Simulation summary

| crystal | symmetry | theory | remark | result |
|---|---|---|---|---|
| MgFe₂Cl₈ | C2/m | r2SCAN+U+rVV10 | Some of its fitted couplings may be false, so none of these values can be relied on | average on-site plus induced spin moment μs per Fe 5 μ_B |
| EuNiSi₂ | Cmcm | r2SCAN+U | - | average on-site plus induced spin moment μs per Eu 7.04 μ_B |
| ordered TiI₁.₅Br₁.₅ | P6̄2m | r2SCAN+U+rVV10 | - | average on-site plus induced spin moment μs per Ti 1 μ_B |
| RhO2 | P42/mnm | r2SCAN | - | average on-site plus induced spin moment μs per Rh 0.70 μ_B |
| lanthanum ferrite (LaFeO₃) | Imma | r2SCAN | - | average on-site plus induced spin moment μs per Fe 4.7 μ_B |
| CrWMoO6 | P-31c | r2SCAN+U | - | average on-site plus induced spin moment μs per Cr 3 μ_B; average on-site plus induced spin moment μs per Mo 3 μ_B |
| C14H14CuN4O6 | P-1 | r2SCAN+rVV10 | - | average on-site plus induced spin moment μs per Cu 1 μ_B |
| CsFeF₄ | Pmma | r2SCAN+U | - | average on-site plus induced spin moment μs per Fe 5 μ_B |
| NdMn₄Al₈ | I4/mmm | r2SCAN | With all its spins parallel, the crystal lies 7.5 meV per spin above this order in r2SCAN, which is far less than in the model. So its spins don't follow the model, and none of these values can be relied on | average on-site plus induced spin moment μs per Mn 2.68 μ_B |
| VCuSb | I4/mmm | r2SCAN | With all its spins parallel, the crystal lies 64 meV per spin above this order in r2SCAN, which is far less than in the model. So its spins don't follow the model, and none of these values can be relied on | average on-site plus induced spin moment μs per V 1.45 μ_B |
| RbKFe4S6 | Amm2 | r2SCAN | - | average on-site plus induced spin moment μs per Fe 3.71 μ_B |
| VCrRuGe | F-43m | r2SCAN | - | average on-site plus induced spin moment μs per V 0.72 μ_B; average on-site plus induced spin moment μs per Cr 1.71 μ_B |
| C₉H₈MnO₈ | P1̄ | r2SCAN+rVV10 | - | average on-site plus induced spin moment μs per Mn 5 μ_B |
| Fr2KMoCl6 | Fm-3m | r2SCAN+U+rVV10 | - | average on-site plus induced spin moment μs per Mo 3 μ_B |
| Sr₄CaMn₂O₆S₂ | P4̄m2 | r2SCAN | - | average on-site plus induced spin moment μs per Mn 3.99 μ_B |
| SrHfVO5 | C2/c | r2SCAN+U | - | average on-site plus induced spin moment μs per V 1 μ_B |
| Eu(NH₃)₂Br₂ | C2/m | r2SCAN+U | - | average on-site plus induced spin moment μs per Eu 6.99 μ_B |
| Mn2Al | I4/mmm | r2SCAN | With all its spins parallel, the crystal lies 41 meV per spin above this order in r2SCAN, which is far less than in the model. So its spins don't follow the model, and none of these values can be relied on | average on-site plus induced spin moment μs per Mn 3.09 μ_B |
| Zr₂Co₂In | P4/mbm | r2SCAN | - | average on-site plus induced spin moment μs per Co 0.95 μ_B |
| SrRuSbO₆ | P312 | r2SCAN | - | average on-site plus induced spin moment μs per Ru 3 μ_B |
| BiCu2O4 | I41/a | r2SCAN | With all its spins parallel, the crystal lies 47 meV per spin above this order in r2SCAN, which is far more than in the model. So its spins don't follow the model, and none of these values can be relied on | average on-site plus induced spin moment μs per Cu 0.91 μ_B |
| K₂MnBr₅ | I4mm | r2SCAN+U+rVV10 | - | average on-site plus induced spin moment μs per Mn 4 μ_B |
| Rb₂NiRhF₆ | I4/mmm | r2SCAN+U | - | average on-site plus induced spin moment μs per Ni 2 μ_B; average on-site plus induced spin moment μs per Rh 1 μ_B |
| Rb₃Mo₂Cl₉ | P6₃/mmc | r2SCAN+U+rVV10 | - | average on-site plus induced spin moment μs per Mo 3 μ_B |
| Rb₃GdV₂O₈ | P3̄m1 | r2SCAN | - | average on-site plus induced spin moment μs per Gd 7 μ_B |
| Mg₁₄NiCoO₁₆ | Pmmm | r2SCAN | - | average on-site plus induced spin moment μs per Ni 1.87 μ_B; average on-site plus induced spin moment μs per Co 2.89 μ_B |
| ScTiGe | I4/mmm | r2SCAN | - | average on-site plus induced spin moment μs per Sc 0.45 μ_B; average on-site plus induced spin moment μs per Ti 1.16 μ_B |
| Y2CoAl3 | P63/mmc | r2SCAN | - | average on-site plus induced spin moment μs per Co 0.89 μ_B |
| dititanium nitride (Ti₂N) | P3̄m1 | r2SCAN | - | average on-site plus induced spin moment μs per Ti 0.21 μ_B |
| LiLa₄RhO₈ | Cmmm | r2SCAN | - | average on-site plus induced spin moment μs per Rh 2 μ_B |
| Y₂FeAlO₆ | P2₁/c | r2SCAN+U | - | average on-site plus induced spin moment μs per Fe 5 μ_B |
| Sr2CoPdAs4 | Amm2 | r2SCAN | - | average on-site plus induced spin moment μs per Co 1.21 μ_B |